First-principles data

[DFT-r2SCAN] diamond-cubic germanium, complex formed by As on a lattice site and Bi on a lattice site, at the measured lattice, charge 0, atom: Bi with 3 Ge at 2.71 Å and 1 As at 3.30 Å, part of the defect: net Bader charge on Bi in the ground state = 0.18 e
[LAK on r2SCAN geometries] bulk InSb (F-43m) in which 1.56% of the antimony sites are occupied by sulfur (impurity density 2.3×10²⁰ cm⁻³), ordered neutral dopants, r2SCAN+rVV10 lattice parameters of the pristine host, spin-orbit coupling neglected (remark: the same calculation in HSE06 missed its lab check; the sampled k-points may miss some valleys): blue shift of the absorption edge of the undoped host at the same electron concentration in jellium = 0.806 eV, m*_e,opt of the undoped host at matched carrier density with jellium compensation = 0.165 m₀, intraband plasma frequency of the pure host at equal electron doping with a homogeneous neutralizing background = 1.37 eV
[optB88-vdW//rev-vdW-DF2] CHCHCHCCH* dissociation to CHCHCH* + CHC* on NiAl(100)-Al (remark: the same calculation in rev-vdW-DF2 missed its lab check): E_TS − E_IS, with the adsorbed reactant as initial state = 1.45 eV
[RPBE at r2SCAN's lattice] cubic CaF2 (calcium difluoride) (Fm-3m, #225), complex formed by La substituting for Ca and O substituting for F, charge 0, C3v symmetry, local vibrational mode: the only one, mainly a stretch of La-O: harmonic wavenumber = 548 cm^-1
[DFT-HSE06] wurtzite ZnO (P63mc), Cu on Zn's site next to Si on Zn's site, in its lowest form at each charge (remark: a doubtful electronic state; not checked against measurements): E(2+/+) - E_VBM = 1.85 eV, shift per unit pressure of the (+2/+1) defect level measured from the valence band edge, E_T − E_V = -6 meV/GPa, pressure coefficient of the (+2/+1) transition level relative to the conduction band, as depth below the CBM = 22 meV/GPa
[PBEsol on HSE06 geometries] m-hafnium(IV) oxide, Pb substituting for Hf, charge -1, spin 1/2, about C1 symmetry, nucleus: Pb with 7 O at 2.16 to 2.46 Å, part of the defect and with the most spin (remark: this charge is never the stable one): integrated spin magnetization in the atom's Voronoi volume = 0.294 electrons
[DFT-r2SCAN] amorphous ternary oxide containing indium and zinc in a mole ratio of 1 to 2, In atom (with a share of the trapped electrons; neighbours O at 2.18, 2.18 and 2.24 Å; nearest metal Zn at 2.56 Å; 1.91 Å from the defect) at an O vacancy holding one H (charge -1; as H on metal; the missing O was bonded to 2 In and 2 Zn; nearest metals Zn at 1.9 Å, In at 1.9 Å, Zn at 2.4 Å, In at 2.6 Å and Zn at 3.0 Å) (remark: such values missed their lab check, which had only other elements; a learned potential made the glass; it may ionize in a larger cell; metals trap two of the electrons, and in HSE06 such forms are almost never as stable as charge +1): nuclear quadrupole interaction constant C_Q(¹¹⁵In) = 418 MHz, electric-field-gradient (EFG) asymmetry η = 0.50
[DFT (LDA)] rock salt Zn0.67Mg0.33O with Al on 12.5% of the cation sites and compensating vacancies on 6.25% of the cation sites, stress-free, one quasi-random Zn23Mg16Al6O48 cell (remark: not checked against measurements): lattice parameter a = 4.161 angstrom